Simulation summary

| formula | system | functional | remark | initial-state contribution to the O 1s binding energy shift from the average over O atoms in the defect-free film [eV] | ΔEB(O 1s, initial state) with respect to the same site in the defect-free cell [eV] |
|---|---|---|---|---|---|
| low-density non-crystalline InGaZnO4 (mass density 5.24 g/cm³) | O atom (bonded to 1 In, 1 Ga and 1 Zn; 3.18 Å from the defect) at an O vacancy holding one H (charge +1; as H on metal; the missing O was bonded to 2 Ga and 1 Zn; nearest metals Ga at 1.8 Å, Ga at 2.1 Å, Zn at 2.7 Å, In at 3.6 Å and In at 3.9 Å) | r2SCAN | not checked against measurements; a learned potential made the glass; without the cell's charged background, about 0.2 eV higher per unit of positive charge; with the core hole its sign may differ | 0.55 | 0.30 |